| Compound | Space group | Functional | Result | lab value |
|---|---|---|---|---|
| ZnSnWSe5 | P3m1 | r2SCAN+rVV10 | mass density 6.80 g/cm^3; signed distance to the hull of all other phases (positive above) 226 meV per atom; cohesion energy 3.76 eV/atom; Fermi-level density of states 0.19 per eV per atom | - |
| La12Cu5Si3BSe12S16 | P1 | rev-vdW-DF2 | mass density 5.22 g/cm^3; signed distance to the hull of all other phases (positive above) 25 meV per atom | - |
| NbP | P6_3/mmc | r2SCAN+rVV10 | mass density 6.47 g/cm^3; cohesion energy 6.23 eV/atom; Fermi-level density of states 0.347 per eV per atom | NbP (tetragonal, I41md): density = 6.5 g/cm³ (298 K) |
| TiCrGe | P4/nmm | r2SCAN meta-GGA | mass density 6.26 g/cm^3; signed distance to the hull of all other phases (positive above) -11 meV per atom; cohesion energy 4.48 eV/atom; Fermi-level density of states 0.47 per eV per atom | - |
| BaGa4C5 | P-1 | r2SCAN+rVV10 | mass density 4.96 g/cm^3; signed distance to the hull of all other phases (positive above) 52 meV per atom; cohesion energy 5.50 eV/atom; Fermi-level density of states 0.17 per eV per atom | - |
| BaSrAuN | Cmcm | r2SCAN+rVV10 | mass density 7.26 g/cm^3; signed distance to the hull of all other phases (positive above) -11 meV per atom; cohesion energy 3.96 eV/atom | - |
| BiWO4 | P2_1 | r2SCAN+U | mass density 9.16 g/cm^3; signed distance to the hull of all other phases (positive above) 32 meV per atom | - |
| RbBeSb | P-6m2 | r2SCAN meta-GGA | mass density 4.02 g/cm^3; signed distance to the hull of all other phases (positive above) 52 meV per atom; cohesion energy 2.70 eV/atom | - |
| KFeSe2 | C2/c | r2SCAN meta-GGA | mass density 3.74 g/cm^3; signed distance to the hull of all other phases (positive above) 45 meV per atom; cohesion energy 3.53 eV/atom | - |
| Mg2WSe4 | Pmc21 | r2SCAN+rVV10 | mass density 5.98 g/cm^3; signed distance to the hull of all other phases (positive above) 92 meV per atom; cohesion energy 4.28 eV/atom | - |
| CrSn3P4 | P-1 | r2SCAN+rVV10 | mass density 5.52 g/cm^3; cohesion energy 3.70 eV/atom; Fermi-level density of states 0.266 per eV per atom | - |
| Zr2AgB3 | R3m | r2SCAN meta-GGA | mass density 7.02 g/cm^3; signed distance to the hull of all other phases (positive above) 44 meV per atom; cohesion energy 6.24 eV/atom; Fermi-level density of states 0.34 per eV per atom | - |
| ScAlCO | R-3m | r2SCAN meta-GGA | mass density 3.58 g/cm^3; signed distance to the hull of all other phases (positive above) 15 meV per atom; cohesion energy 6.43 eV/atom | - |
| Li2Ag5F12 | P-1 | r2SCAN meta-GGA | mass density 5.20 g/cm^3; signed distance to the hull of all other phases (positive above) 83 meV per atom; cohesion energy 3.11 eV/atom | - |
| K2CuBi | Cmcm | r2SCAN+rVV10 | mass density 4.39 g/cm^3; signed distance to the hull of all other phases (positive above) 85 meV per atom; cohesion energy 2.42 eV/atom | - |
| YCu2O4 | C2/c | r2SCAN+U | mass density 6.11 g/cm^3; signed distance to the hull of all other phases (positive above) -43 meV per atom | - |
| Pt2TeSe4 | P3m1 | r2SCAN+rVV10 | mass density 8.83 g/cm^3; signed distance to the hull of all other phases (positive above) 26 meV per atom; cohesion energy 4.01 eV/atom; Fermi-level density of states 0.19 per eV per atom | - |
| inverse Heusler Mn2CoSi | - | r2SCAN meta-GGA | mass density 7.30 g/cm^3; cohesion energy 4.28 eV/atom; Fermi-level density of states 0.456 per eV per atom | - |
| Bi2IrO7 | C2/m | r2SCAN+rVV10 | mass density 8.89 g/cm^3; signed distance to the hull of all other phases (positive above) 29 meV per atom; cohesion energy 4.26 eV/atom; Fermi-level density of states 0.16 per eV per atom | - |
| ScGaSiO5 | Pnnm | r2SCAN meta-GGA | mass density 3.70 g/cm^3; signed distance to the hull of all other phases (positive above) 63 meV per atom; cohesion energy 6.17 eV/atom | - |
| ZrSi2S6 | P2/m | r2SCAN+D4 | mass density 2.36 g/cm^3 | - |
| Ga2Se2S | Cc | r2SCAN+rVV10 | mass density 4.62 g/cm^3; signed distance to the hull of all other phases (positive above) 2 meV per atom; cohesion energy 3.64 eV/atom | - |
| Mg2CrBi | P-1 | r2SCAN+rVV10 | mass density 5.47 g/cm^3; signed distance to the hull of all other phases (positive above) 132 meV per atom; cohesion energy 2.54 eV/atom; Fermi-level density of states 0.22 per eV per atom | - |
| Ga(HF2)F2 | P21/c | r2SCAN+rVV10 | mass density 3.87 g/cm^3; signed distance to the hull of all other phases (positive above) 25 meV per atom; cohesion energy 3.98 eV/atom | - |